DFT results

- asymmetric 48.9° grain boundary (1 -4 0)/(-10 -2 7) (Σ51) in CsCl-type RuAl: DFT-r2SCAN (remark: not checked against measurements) GB energy 1.8 J m⁻²
- Σ7 (321)[-111] symmetric tilt grain boundary in fluorite NiSi2: DFT-r2SCAN (remark: not checked against measurements) GB energy 0.98 J m⁻², area-normalized excess volume 0.40 Å
- asymmetric (-9 3 4)/(7 -1 -16) grain boundary with a misorientation of 59° in C11b WSi2: DFT-r2SCAN (remark: not checked against measurements; a lower structure may exist) GB energy 2.42 J m⁻²
- (-212) TB in monoclinic HfO2: DFT-HSE06 (remark: not checked against measurements; may depend on the cell's size) GB energy 1.378 J m⁻²
- Σ75 (7-51)[11-2] symmetric tilt grain boundary in fcc Rh: DFT-PBEsol (remark: the same calculation in r2SCAN missed its lab check) GB energy 1.507 J m⁻²
- Σ21 (111) twist grain boundary in rock-salt TiN: RPBE (remark: not checked against measurements) GB energy 1.538 J m⁻²
- Σ11 (995)/(-3 -3 13)[1-10] asymmetric tilt grain boundary in fcc Al: DFT-r2SCAN (remark: this method missed its lab check; a lower structure may exist) GB energy 0.513 J m⁻², area-normalized excess volume 0.33 Å
- sigma-3 asymmetric tilt grain boundary (33-1)/(1 1 13) with tilt axis [1-10] in fcc Cu: DFT-r2SCAN (remark: this method missed its lab check) GB energy 0.575 J m⁻², area-normalized excess volume 0.12 Å